NbNi₂ intermetallic in #194, neutral Nb_Ni defect (site 1 of 2), 36 atoms/cell | SG4 | density of states within about 0.4 eV of the Fermi energy 1.268 states/eV per atom